## CrAl5 [P6_322, hexagonal]
r2SCAN results
shortest Al–Al distance: 2.73 angstrom
Cr–Al nearest-neighbor distance: 2.73 angstrom

## ThCu2Ge2 [I4/mmm, tetragonal]
r2SCAN results
Cu–Ge nearest-neighbor distance: 2.44 angstrom
Th–Ge nearest-neighbor distance: 3.21 angstrom

## TaNb14Fe [P4/mmm, tetragonal]
r2SCAN results
Nb–Fe nearest-neighbor distance: 2.81 angstrom
shortest Nb–Nb distance: 2.83 angstrom
Ta–Nb nearest-neighbor distance: 2.85 angstrom

## RaCoAm2S5 [I4/mcm]
r2SCAN results
Co–S nearest-neighbor distance: 2.25 angstrom
Am–S nearest-neighbor distance: 2.80 angstrom
Ra–S nearest-neighbor distance: 3.38 angstrom

## K2NiRhF6 [I4/mmm, tetragonal]
r2SCAN+U results
Ni–F nearest-neighbor distance: 1.96 angstrom
Rh–F nearest-neighbor distance: 2.04 angstrom
K–F nearest-neighbor distance: 2.87 angstrom

## Na2MnI2Br2 [Cmmm, orthorhombic]
r2SCAN+U+rVV10 results
Mn–Br nearest-neighbor distance: 2.75 angstrom
Mn–I nearest-neighbor distance: 2.92 angstrom
Na–Br nearest-neighbor distance: 2.95 angstrom

## KZnSF [P63mc]
r2SCAN results
Zn–F nearest-neighbor distance: 1.96 angstrom
Zn–S nearest-neighbor distance: 2.35 angstrom
K–F nearest-neighbor distance: 2.52 angstrom

## Li4Tb3ErTe8 [R-3m, rhombohedral]
r2SCAN+rVV10 results
Li–Te nearest-neighbor distance: 3.02 angstrom
Er–Te nearest-neighbor distance: 3.05 angstrom
Tb–Te nearest-neighbor distance: 3.07 angstrom